Calculations on cubic Al₂Ru (Fm3̄m, cubic) with r²SCAN yield a DOS within ~0.2 eV of EF of 0.395 states/eV per atom and an average electron speed at the Fermi level of 7.983 10⁵ m/s.
Calculations on trigonal Nb₂TiCN₂ (P3m1, trigonal) with AM05 yield a DOS within ~0.2 eV of EF of 0.642 states/eV per atom, a spin polarisation in the vicinity of the Fermi level of 0.06 % and a max. atomic spin moment ms of 0.150 μB.
With r²SCAN, we obtain for Be2Cd2Se3S (Cm) (on the lattice of Be2Zn2Se3S) a mean nearest-neighbour (NN) spacing of 2.210 Å and a mean Cd-site bond distance (CN = 4) of 2.512 Å.
With r²SCAN, we obtain for tetragonal WTi₂ (I4/mmm, tetragonal) (-3% (001) biaxial strain) a V/N of 16 Å^3/atom.
Calculations on tetragonal NbYO₄ (I4₁/amd, tetragonal) with GGA-PBEsol yield a compression modulus of 135 GPa.
Calculations on rhombohedral SnRbP (R3m, rhombohedral) with MACE-MPA-0 (machine-learned potential) yield a compression modulus of 32 GPa.
Calculations on trigonal Sn₂In₃ (P3̄m1, trigonal) with r²SCAN (remark: without LO-TO splitting) yield an ω_max(Γ) of 122 1/cm.
With r2SCAN+D3(BJ)-ATM, we obtain for triclinic Bi₄MgO₈ (P1̄, triclinic) (+1% (001) biaxial strain) a V/N of 15 Å^3/atom.
Calculations on rhombohedral TaTi₂ZrN₄ (R3m, rhombohedral) with LDA yield a DOS within ~0.2 eV of EF of 0.393 states/eV per atom.
Calculations on monoclinic Cu₂VYTe₄ (P2/m, monoclinic) with r2SCAN+D3(BJ)-ATM yield a V/N of 26 Å^3/atom.
Calculations on monoclinic ZnSr₂Si₃ (Cm, monoclinic) (fixed Sr₂ZnAl₃ cell) with r²SCAN (remark: doubtful: a control may not isolate what it is meant to, or may not be quite as described) yield a DOS within ~0.2 eV of EF of 0.397 states/eV per atom.
Calculations on hexagonal ScRbO₂ (P6₃/mmc, hexagonal) with AM05 yield a theoretical bandgap energy of 3.4 eV.